HSE06 gives wurtzite ZnO with Mg on 25% of the cation sites, with the dopants filling adjacent basal planes in turn (stress-free, Zn36Mg12O48 cell) (remark: this method missed its lab check) a computed electronic band gap (counting any defect levels) of 2.94 eV.

DD-PBE0 on r²SCAN+rVV10 geometries predicts that perovskite SrTiO3 with 1 La for Sr and 1 Al for Ti in 4 formula units (lowest arrangement found, (001) film clamped to the lattice of SrRuO3, space group P1) (remark: not checked against measurements; for one orientation of the dopants) has a computed electronic band gap of 3.51 eV.

HSE06 on r²SCAN+rVV10 geometries gives vacancy-compensated Zn-doped wurtzite AlN (Zn on 12.5% of cation sites, vacancies on 4.17% of N sites) (zero external stress, random alloy modelled by one Al42Zn6N46 SQS) (remark: this method missed its lab check) a computed electronic band gap (counting any defect levels) of 2.06 eV.

HSE06 predicts that AlN (wurtzite), Ca content 25% and Zr content 25% of cation sites (zero external stress, random alloy modelled by one Al24Ca12Zr12N48 SQS) (remark: this method missed its lab check) has a computed electronic band gap (counting any defect levels) of 2.60 eV.

PBEsol predicts that orthorhombic antipolar HfO2 (space group No. 61, Pbca) containing iron on 12.5% of its cation sites and charge-balancing oxygen vacancies on 3.12% of its O sites (zero external stress, random alloy modelled by one Hf28Fe4O62 SQS) (remark: not checked against measurements; an electronic state is unsure) has a computed electronic band gap (counting any defect levels) of 1.05 eV.

r²SCAN+rVV10 predicts that Ca-substituted polar orthorhombic ZrO2 with Ca on 3.12% of cation sites and 1.56% of the O sites vacant to compensate it ((001) layer biaxially strained by -2%, one Zr31CaO63 quasirandom cell, no configurational averaging) (remark: not checked against measurements) has a computed electronic band gap (counting any defect levels) of 3.93 eV.

HSE06 on r²SCAN+rVV10 geometries gives perovskite-type CaTiO3 (Pnma symmetry, no applied stress) (remark: not checked against measurements) a computed electronic band gap of 3.97 eV.

HSE06 on r²SCAN+rVV10 geometries gives perovskite (SrTiO3)_4 containing 1 substitutional Hf at Ti positions (coherent (001) epilayer on SrVO3 substrate, SG P4) (remark: not checked against measurements; for one orientation of the dopants) a computed electronic band gap of 3.79 eV.

DD-PBE0 on r²SCAN+rVV10 geometries predicts that CaTiO3 in the perovskite structure with 1 Ta and 1 N substituting for Ti and O, respectively, per 8 f.u. (most stable configuration found, fully relaxed cell, P1 symmetry) (remark: not checked against measurements) has a computed electronic band gap of 3.30 eV.

HSE06 on r²SCAN+rVV10 geometries gives Sr-substituted polar orthorhombic ZrO2 with Sr on 3.12% of cation sites and 1.56% of the O sites vacant to compensate it (+2% biaxial strain relative to the polar phase's (001) plane, lowest-energy orientation for this phase, one Zr31SrO63 SQS cell) (remark: not checked against measurements) a computed electronic band gap (counting any defect levels) of 5.09 eV.

HSE06 on r²SCAN+rVV10 geometries gives polar orthorhombic (Pca21) HfO2 with Ti on 6.25% of the cation sites (clamped to the polar phase's (111) plane at 0% biaxial strain, in its own lowest orientation, one quasi-random Hf30Ti2O64 cell) (remark: not checked against measurements) a computed electronic band gap (counting any defect levels) of 4.68 eV.

HSE06 on r²SCAN+rVV10 geometries predicts that Si-doped wurtzite AlN with Si on 6.25% of cation sites and charge-compensating vacancies on 2.08% of cation sites ((0001) layer biaxially strained by +1%, one Al44Si3N48 quasirandom cell, no configurational averaging) (remark: this method missed its lab check) has a computed electronic band gap (counting any defect levels) of 3.96 eV.

r²SCAN+rVV10 predicts that the 180° domain wall on (100) in polar orthorhombic (Pca21) ZrO2 (with the tetragonal pattern kept and the polar layers shifted by half a cell, at -2% biaxial strain across the polar axis) (remark: not checked against measurements) has a computed electronic band gap (of a single domain, on the supercell's k-mesh) of 4.37 eV, a computed electronic band gap (with the walls, on the supercell's k-mesh) of 4.34 eV, a valence band maximum referenced to the monodomain VBM of 0.04 eV and a conduction band edge relative to a single domain's of 0.01 eV.

PBEsol predicts that P21/c-phase ZrO2 with 6.25% of cation sites Gd, 3.12% of cation sites Ge and 1.56% of O sites vacant to compensate charge (zero external stress, random alloy modelled by one Zr29Gd2GeO63 SQS) (remark: not checked against measurements; 4f levels left out) has a computed electronic band gap (counting any defect levels) of 3.52 eV.

r2SCAN gives tetragonal (P42/nmc) ZrO2 with Ce on 12.5% of the cation sites, the dopants occupying adjacent cation planes in turn, normal to the c axis of the polar phase (Zr28Ce4O64 supercell, cell shape and volume relaxed to zero stress) (remark: not checked against measurements) a computed electronic band gap (counting any defect levels) of 2.51 eV.

HSE06 predicts that monoclinic (P21/c) HfO2 with Ba on 6.25% of the cation sites and compensating vacancies on 3.12% of the O sites (stress-free, one quasi-random Hf30Ba2O62 cell) (remark: not checked against measurements) has a computed electronic band gap (counting any defect levels) of 5.17 eV.

r2SCAN predicts that AlN (wurtzite), Ca content 16.7% and Ti content 16.7% of cation sites ((0001) layer biaxially strained by +3%, one Al32Ca8Ti8N48 quasirandom cell, no configurational averaging) (remark: the same calculation in HSE06 missed its lab check) has a computed electronic band gap (counting any defect levels) of 1.61 eV.

HSE06 on r²SCAN+rVV10 geometries gives monoclinic (P21/c) ZrO2 with Y on 3.12% of the cation sites and F on 1.56% of the anion sites (stress-free, one quasi-random Zr31YO63F cell) (remark: not checked against measurements) a computed electronic band gap (counting any defect levels) of 5.25 eV.

r²SCAN+rVV10 gives layered hexagonal AlN alloyed with B (16.7% of the cation sublattice), flat layers imposed (wz (0001) in-plane lattice, ε∥ = -2%, 1 SQS, Al40B8N48) (remark: the same calculation in HSE06 missed its lab check) a computed electronic band gap (counting any defect levels) of 3.72 eV.

HSE06 on r²SCAN+rVV10 geometries predicts that tetragonal Hf0.25Zr0.75O2:Ce (P42/nmc, Ce at 3.12% of cations) (zero external stress, random alloy modelled by one Zr24Hf7CeO64 SQS) (remark: not checked against measurements) has a computed electronic band gap (counting any defect levels) of 4.34 eV.

LDA predicts that tetragonal (P42/nmc) ZrO2 with Gd on 12.5% of the cation sites and compensating vacancies on 3.12% of the O sites (clamped to the polar phase's (111) plane at -2% biaxial strain, in its own lowest orientation, one quasi-random Zr28Gd4O62 cell) (remark: not checked against measurements; 4f levels left out) has a computed electronic band gap (counting any defect levels) of 3.90 eV.

HSE06 on r²SCAN+rVV10 geometries predicts that monoclinic Hf0.5Zr0.5O2, space group P21/c, with Sn substituted on 12.5% of the cation sublattice (zero external stress, random alloy modelled by one Hf14Zr14Sn4O64 SQS) (remark: not checked against measurements) has a computed electronic band gap (counting any defect levels) of 5.13 eV.

DD-PBE0 on r²SCAN+rVV10 geometries predicts that a B1-SrO/B1-BaO (001) superlattice (period: 3 + 1 cation planes, stress: zero, space group: P4/mmm) (remark: not checked against measurements) has a computed electronic band gap of 4.39 eV.

r²SCAN+rVV10 predicts that antipolar orthorhombic (Pbca) HfO2 with Y on 6.25% of the cation sites and compensating vacancies on 1.56% of the O sites, with the dopants filling adjacent cation planes in turn, normal to the polar phase's b axis (stress-free, Hf30Y2O63 cell) (remark: not checked against measurements) has a computed electronic band gap (counting any defect levels) of 4.12 eV.

HSE06 on r²SCAN+rVV10 geometries gives antipolar orthorhombic (Pbca) ZrO2 with Ge on 6.25% of the cation sites and uncompensated vacancies on 1.56% of the O sites (stress-free, one quasi-random Zr30Ge2O63 cell) (remark: not checked against measurements) a computed electronic band gap (counting any defect levels) of 3.80 eV.

PBEsol predicts that orthorhombic antipolar HfO2 (space group No. 61, Pbca) containing samarium on 18.8% of its cation sites and charge-balancing oxygen vacancies on 4.69% of its O sites (zero external stress, random alloy modelled by one Hf26Sm6O61 SQS) (remark: not checked against measurements; a more distorted form of the stress-free antipolar phase is lower; 4f levels left out) has a computed electronic band gap (counting any defect levels) of 3.84 eV.

HSE06 on r²SCAN+rVV10 geometries gives the 180° DW on (010) in o-Hf0.75Zr0.25O2 (Pca21) (with the tetragonal pattern kept and the polar layers in register, cations ordered with one Zr in each 12-atom cell) (remark: not checked against measurements) a computed electronic band gap (of a single domain, on the supercell's k-mesh) of 5.82 eV, a computed electronic band gap (with the walls, on the supercell's k-mesh) of 5.72 eV, a valence band maximum referenced to the monodomain VBM of 0.12 eV and a conduction band edge relative to a single domain's of 0.03 eV.

r2SCAN predicts that wurtzite Al0.75Sc0.25N with Be on 6.25% of the cation sites and compensating vacancies on 2.08% of the N sites (stress-free, one quasi-random Al33Sc12Be3N47 cell) (remark: the same calculation in HSE06 missed its lab check) has a computed electronic band gap (counting any defect levels) of 2.67 eV.

HSE06 on r²SCAN+rVV10 geometries predicts that brookite TiO2 with 1 Al for Ti and 1 Ta for Ti in 8 formula units (most stable configuration found, fully relaxed cell, P1 symmetry) (remark: not checked against measurements; the brookite cell's phonons weren't tested) has a computed electronic band gap of 3.98 eV.

HSE06 on r²SCAN+rVV10 geometries gives rocksalt-structured GaN with 8.33% of its cation sites taken by Ca and 8.33% by Ti (zero external stress, random alloy modelled by one Ga40Ca4Ti4N48 SQS) (remark: this method missed its lab check) a computed electronic band gap (counting any defect levels) of 2.69 eV.

PBEsol gives Al-doped rutile TiO2 with 1 Al replacing Ti and 1 interstitial H per 8 formula units (most stable candidate in the search, -2% biaxially strained (001) layer with P1 symmetry) (remark: not checked against measurements) a computed electronic band gap of 2.18 eV.

HSE06 on r²SCAN+rVV10 geometries gives α-PbO2-structured TiO2 with 1 La_Ti and 1 P_Ti substitutions in 8 formula units (most stable configuration found, fully relaxed cell, P1 symmetry) (remark: not checked against measurements; the α-PbO2-type cell is probably only metastable; the α-PbO2-type cell is partly reconstructed; the α-PbO2-type cell's phonons weren't tested) a computed electronic band gap of 4.47 eV.